Simulation summary

- Si(100)-p(2×2) (clean, buckled dimers), surface Si atom (bonded to 3 Si, and to C of the adsorbate; 0.3 Å below the adsorbate-free surface's top heavy atom; one of 4 alike) beside intact adsorbed thiophene, adsorbed at a surface density of 0.85 × 10¹⁴ per cm²: HSE06 ΔSCF on r2SCAN+rVV10 geometries (remark: its lab check passed, but had no case like this) binding energy Eb of the silicon 2p3/2 level with respect to the vacuum level of the surface without adsorbates (calibrated to one measured line) 104.31 eV, Si 2p3/2 core-level shift with respect to the substrate line 0.02 eV
- bare Pt(111) versus methylated amorphous SiO2 (a model of SiOCH), with 2.8 Si-CH3 and 1.4 OH per nm², initial uptake of tricarbonyl(2,3-dimethylbutadiene)ruthenium with no inhibitor, precursor gas at 10 Pa: transition-state theory on optB88-vdW//r2SCAN+rVV10 (no better than guessing on published processes) (remark: r2SCAN+rVV10 missed its lab check on sticking probabilities; first steps on ideal surfaces, not a film's selectivity; one patch of a glass that a learned potential made; the limits are for a further step that takes 1 s or no time; the slab may have a lower form; this approach missed its lab check on selectivity; uptake on Pt(111) may be too high; uptake on SiOCH may be too low) lower estimate of log10 of the relative uptake rate, Pt(111) vs. SiOCH, at T = 250 °C 9.7, lower estimate of log10 of the relative uptake rate, Pt(111) vs. SiOCH, at T = 350 °C 9.2, upper limit of log10(R_Pt(111)/R_SiOCH) for uptake at 250 °C 11.5, upper limit of log10(R_Pt(111)/R_SiOCH) for uptake at 350 °C 11.7
- the gas-phase reaction Ga(iPr)3 + NH3 → Ga(iPr)2(NH2) + C3H8: transition-state theory on PBE0-D3(BJ) (remark: not checked against measurements; the barrier from the reactants' complex may be much higher) log10 of the effective first-order rate constant in s⁻¹ for 100 Pa of coreactant at 200 °C -3.4, log10 of the effective first-order rate constant in s⁻¹ for 100 Pa of coreactant at 300 °C -2.3, log10 of the effective first-order rate constant in s⁻¹ for 100 Pa of coreactant at 400 °C -1.6
- amorphous InGaZnO4, Zn atom (bonded to 4 O; 3.22 Å from the defect) at interstitial H (charge -1; as H on metal; nearest metals Zn at 1.6 Å, Zn at 1.8 Å, In at 2.7 Å, In at 2.7 Å and Zn at 3.2 Å): HSE06 on r2SCAN geometries (remark: such values missed their lab check; a learned potential made the glass; usually not the lowest form at this charge; includes a lasting rearrangement of the glass) ⁶⁷Zn quadrupolar coupling constant C_Q -15.4 MHz
- the gas-phase reaction Rh(acac)(cod) → Rh(acac) + cod, acac: acetylacetonato, cod: 1,5-cyclooctadiene: ωB97M-V//PBE0-D3(BJ) (remark: not checked against measurements; unsure, as CCSD(T) disagrees; spin-contaminated; a ground state's spin is unsure) bond dissociation enthalpy at 298 K 349.4 kJ/mol, ΔG (298 K, 1 bar) 286 kJ/mol, ΔG (500 K, 1 bar) 241 kJ/mol, ΔG (700 K, 1 bar) 198 kJ/mol
- CH3N(C)CH2CH(CH3)O* + O* → CH3N(C)CH2CH(CH2)O* + OH* on Ni(111): optB88-vdW//rev-vdW-DF2 (remark: the same calculation in rev-vdW-DF2 missed its lab check) barrier height from the separately adsorbed reactants 1.96 eV
- Pca2₁ Hf0.5Zr0.5O2 with Y on 6.25% and Ta on 6.25% of the cation sites, fully relaxed, one Hf14Zr14Y2Ta2O64 SQS, uniform switching through the tetragonal P4_2/nmc structure: HSE06 on r2SCAN+rVV10 geometries theoretical VBM–CBM gap (at the transition state) 5.47 eV
- reaction Cu(CH3)* + H* → Cu* + CH4* on Al-terminated θ-CuAl2(001): optB88-vdW//rev-vdW-DF2 (remark: this method puts whole depositions too far uphill; the surface itself rearranges) energy change of the surface reaction, each species adsorbed on its own -0.35 eV
- pristine Mo(110), reaction Hf(NMe2)4 → Hf(NMe2)3* + NMe2* (Hf(NMe2)4 = tetrakis(dimethylamido)hafnium) at a full inhibitor layer of acetylacetone (enol) (bound by Hacac → C5H7O2* + ½ H2; 3.3 per nm²), cell footprint 1.54 nm²: optB88-vdW//r2SCAN+rVV10 (remark: not checked against measurements; from a constrained structure, not a true saddle; the inhibitors move aside, over an unknown barrier) transition-state energy relative to the separated reactants 4.15 eV, reaction barrier from the adsorbed state 5.08 eV, increase in TS energy caused by the inhibitor, relative to the uninhibited surface, each at its best site 6.90 eV
- amorphous In-Ga-Zn-O (In:Ga:Zn = 5:1:3), O atom (bonded to 3 In and 1 Zn; 2.41 Å from the defect) at interstitial H (charge -1; as H on metal; nearest metals In at 1.9 Å, In at 1.9 Å, In at 2.5 Å, In at 2.8 Å and Zn at 3.3 Å): LAK on r2SCAN geometries (remark: such values missed their lab check; a learned potential made the glass; usually not the lowest form at this charge) ¹⁷O quadrupolar coupling constant C_Q 2.95 MHz
- clean TiSi2(001) with the C54 structure, HfCl4 adsorbed on a full inhibitor layer of 3-hexyne (bound by hexyne → C6H9* + H*; 2.6 per nm²), cell footprint 1.57 nm²: r2SCAN+rVV10 (remark: not checked against measurements; the slab has a lower form) energy of molecular adsorption, with negative values meaning bound -0.45 eV
- 4H-carborundum, substitutional Mn on the Si site, polytype: 4H, defect charge: -2, total spin: 5/2, Si site: hexagonal, approx. defect point group: C3v: r2SCAN on HSE06 geometries net unpaired spin on all carbon atoms combined 0.44 electrons, net unpaired spin on all manganese atoms combined 4.18 electrons, net unpaired spin on all silicon atoms combined 0.37 electrons
- NH2/NH-terminated β-Si3N4(0001) with 6.0 NH2 nm⁻² and 6.0 NH nm⁻², N atom (in F4H3MoN2; bonded to H, N and Mo) of the adsorbed product of the step N-MoF5* + N2H4 → N-MoF4(NHNH2)* + HF (earlier: MoF6 binds at N-H and loses F as HF), adsorbed at a surface density of 0.67 × 10¹⁴ per cm²: HSE06 ΔSCF on r2SCAN+rVV10 geometries (remark: not checked against measurements; the product may have lower forms; less sure, as electrons probably drifted into a level that the hole pulls down) N 1s core-level shift (CLS) from the line of N with bonds to 2 H and to N in gas-phase N2H4 -2.90 eV
- densified amorphous SiO2, one CO2 molecule, at one cell's lowest site, centred 2.48 Å from the nearest atom of the undisturbed glass, closest contact C to O 2.58 Å, at rest: r2SCAN+rVV10 (remark: the glass is a bond-switching model) overall charge on the molecule by Bader partitioning -0.03 e, r_max (longest bond in the molecule) 1.168 angstrom, Δr_max of the host atoms 0.15 angstrom, strain energy of the glass network 0.09 eV
- CaPtAs [I41md], r2SCAN structure: r2SCAN+SOC resistivity–mean free path product for transport along a, constant-λ approximation 19.6 ×10⁻¹⁶ Ω m², ρλ along the c axis at constant λ 45.9 ×10⁻¹⁶ Ω m², resistivity scaling figure of merit ρλ (constant-λ approximation, from orientation-averaged σ) 24.2 ×10⁻¹⁶ Ω m²
- P21/c Hf0.5Zr0.5O2 with 6.25% of the cations replaced by Ti, on a (001) polar-phase template at +3% epitaxial strain, in its own energetically favored orientation, one Hf15Zr15Ti2O64 quasirandom configuration: r2SCAN+rVV10 CN_eff(Ti) 5.3, mean bond distance of Ti to its bonded neighbours 1.992 angstrom, CN_eff(Hf) 6.7, mean bond distance of Hf to its bonded neighbours 2.130 angstrom, CN_eff(Zr) 6.6, mean bond distance of Zr to its bonded neighbours 2.140 angstrom
- m-phase HfO2(010) film between TiN(001) contacts with 3.7 added oxygen atoms per square nanometer, Hf atom (bonded to 8 O at 2.14 to 2.28 Å; 3.1 Å into the monoclinic HfO2(010) from the electrode's outer plane) in a stack: PBEsol ΔSCF on r2SCAN geometries (remark: atoms' shifts narrowly missed their lab check; one small model of the interface; the oxide's binding energies are probably too high) Fermi-referenced Hf 4f binding energy of the solid minus the vacuum-referenced value for HfF4 gas -8.18 eV
- Cu2La [P6/mmm, #191]: DFT (PBEsol) (remark: not checked against measurements) areal ballistic conductance for transport normal to the (0001) plane 0.514 ×10¹⁵ S/m², areal ballistic conductance for transport normal to the (10-10) plane 0.717 ×10¹⁵ S/m², areal ballistic conductance for transport normal to the (11-20) plane 0.743 ×10¹⁵ S/m², areal ballistic conductance for transport normal to the (10-11) plane 0.663 ×10¹⁵ S/m², mean ballistic G/A, averaged over all planes 0.682 ×10¹⁵ S/m²
- reaction Ti(N(CH3)2)* + H* → Ti* + HN(CH3)2* on Si-terminated TiSi(210) (axes b < c < a): rev-vdW-DF2 (remark: this method missed its lab check; the saddle is only one stage's, and another may be higher; DFT didn't follow the whole path) barrier height from the separately adsorbed reactants 1.46 eV
- one H substituting for O in amorphous Ga2O3, -1 charge state, H–Ga bond length 1.54 Å, shortest H···O distance 2.45 Å: DFT (r2SCAN) (remark: a learned potential made the glass; this method's wavenumbers just missed their lab check) maximum harmonic vibrational wavenumber of H 1974 cm-1, q_Bader(H) -0.41 e
- amorphous Ga-Zn-O with Ga:Zn = 5:1, Ga atom (neighbours O at 1.82, 1.86 and 1.93 Å; nearest metal Ga at 3.13 Å; 1.81 Å from the defect) with the most spin in its sphere at an O vacancy (charge +1; the missing O was bonded to 3 Ga; nearest metals Ga at 1.8 Å, Ga at 2.0 Å, Ga at 2.3 Å, Ga at 3.2 Å and Ga at 3.7 Å): HSE06 on r2SCAN geometries (remark: not checked against measurements; a learned potential made the glass; this method's Ga and In couplings were 30 to 70% too small in two measured radicals; the isotropic part lacks core polarization; this form is never the stable one in HSE06) isotropic hyperfine coupling a_iso of gallium-69 2387 MHz, smallest-magnitude principal value of the ⁶⁹Ga hyperfine tensor 2313 MHz, intermediate-magnitude ⁶⁹Ga A-tensor principal component 2314 MHz, principal ⁶⁹Ga hyperfine coupling constant of largest magnitude 2532 MHz
- amorphous In-Ga-Zn-O (In:Ga:Zn = 1:1:4), O atom (bonded to 1 Ga and 3 Zn; 3.28 Å from the defect) at an O vacancy (charge 0; the missing O was bonded to 1 In and 3 Zn; nearest metals Zn at 1.5 Å, Zn at 1.7 Å, Zn at 1.8 Å, In at 2.3 Å and Zn at 3.3 Å): LAK on r2SCAN geometries (remark: such values missed their lab check; a learned potential made the glass) ¹⁷O quadrupolar coupling constant C_Q -2.80 MHz
- one Pd atom on free-standing monolayer 1T-TiS2 with one S vacancy in the upper face, where it lands from below: r2SCAN+rVV10 Pd Bader charge -0.05 e, m_Hirshfeld(Pd) 0.01 μ_B, total magnetization 1.98 μ_B, shortest palladium–sulfur distance 2.25 angstrom, shortest palladium–titanium distance 2.72 angstrom
- Cl on the clean (-111) surface of monoclinic HfO2, adsorbate surface density 0.76 × 10¹⁸ m⁻²: ωB97M-V//r2SCAN+rVV10 (remark: not checked against measurements) electronic adsorption energy ΔE_ads, exothermic negative -1.51 eV, binding energy relative to ½ Cl2 (negative = more stable than ½ Cl2) -0.26 eV
- one F atom replacing one O atom in amorphous In-Ga-Zn oxide (In:Ga:Zn atomic ratio 2:1:2), O site originally coordinated by Ga (1.82 Å) and three In (2.17, 2.27, 2.31 Å), EF at the CBM, referenced to ½F2 and ½O2: DFT (r2SCAN) (remark: a learned potential made the glass; not checked against measurements; one site in one model) E_f (q = +1) -0.77 eV
- single Au atom adsorbed on Ag(111): transition-state theory on r2SCAN+rVV10 (remark: this method missed its lab check on barriers; only a scale, as the barrier is under 3 kT) hopping rate per path in the easiest direction at 100 °C 9.9e+10 s⁻¹, hopping rate per path in the easiest direction at 250 °C 2e+11 s⁻¹, hopping rate per path in the easiest direction at 400 °C 3e+11 s⁻¹
- Si0.5Ge0.5(100)-2×1 passivated with one chlorine atom per dimer atom, one impact of a neutral 25 eV Ar atom, incident at 90° to the surface plane, undeflected path 1.58 Å from Cl and 1.82 Å from Si, respectively 1.9 Å above and 2.5 Å below the highest host atom, depth positive below that atom, target temperature 0 K: r2SCAN molecular dynamics (remark: one trajectory, not a mean) projectile–nearest-atom separation at 33.3 fs 2.16 angstrom, projectile–nearest-atom separation at 41.2 fs 2.28 angstrom, projectile–nearest-atom separation at 85.5 fs 2.04 angstrom, projectile–nearest-atom separation at 190.2 fs 2.79 angstrom, projectile–nearest-atom separation at 271.2 fs 2.69 angstrom, projectile–nearest-atom separation at 352.2 fs 4.06 angstrom
- amorphous In-Zn-O with In:Zn = 1:1, O atom (bonded to 1 In and 3 Zn at 1.93 to 2.10 Å), non-defective cell, melt-quench realization 1: r2SCAN with semicore states (remark: such values missed their lab check; a learned potential made the glass) ¹⁷O quadrupolar coupling constant C_Q 1.63 MHz
- H_i point defect near the interface of a-SiO2 on a-InGaZnO4, 4.0 Å from interface 2 in a-InGaZnO4, bonded to 1 O for q = +1 and to 1 Ga for q = -1, EF at the VBM of a-InGaZnO4, relative to H2 molecules: hybrid DFT (HSE06) (remark: one site in one model; not checked against measurements) E_f (q = 0) 2.61 eV, E_f (q = -1) 4.19 eV
- amorphous In-Ga-Zn oxide (In:Ga:Zn = 3:1:2), O atom (bonded to 2 In, 1 Ga and 1 Zn; 3.88 Å from the defect) at an O vacancy holding one H (charge +1; as H on metal; the missing O was bonded to 4 In; nearest metals In at 2.0 Å, In at 2.3 Å, In at 2.4 Å, In at 2.4 Å and In at 3.4 Å): DFT (r2SCAN) (remark: not checked against measurements; a learned potential made the glass; the structure isn't a minimum in HSE06; includes a lasting rearrangement of the glass; without the cell's charged background, about 0.2 eV higher per unit of positive charge; with the core hole its sign may differ) initial-state chemical shift of the O 1s binding energy from its mean in the defect-free film 0.15 eV, change in the atom's initial-state O 1s binding energy on introducing the defect 0.08 eV
- bare NiAl(110) surface, C atom (bonded to O and 2 C, and to Ni of the surface; one of 2 alike) of intact adsorbed hexafluoroacetylacetone (enol), adsorbed at a surface density of 1.08 × 10¹⁴ per cm²: PBEsol ΔSCF on r2SCAN+rVV10 geometries (remark: not checked against measurements) core-level C 1s binding-energy shift (relative to C bonded to O and 2 C in gaseous Hhfac, 1.31, 1.36 and 1.52 Å from its heavy neighbours, after adding the adsorbate-free surface's work function) -3.45 eV
- GaN [P63mc], interstitial Li at the threading mixed (a+c) dislocation, Burgers vector 1/3⟨11-23⟩, line along [0001], glide plane (1-100), lowest core structure found, one defect per 10.4 Å of line: DFT (r2SCAN) shortest bond length of Li at the dislocation core in the +1 charge state 1.86 angstrom, Loewdin partial charge of the lithium atom at the dislocation core, for overall defect charge +1 0.80 e, distance r from the core center, most stable site, charge state +1 2.5 angstrom, excess Voronoi volume of its most stable site in the clean dislocation core, for charge state +1 11.0 %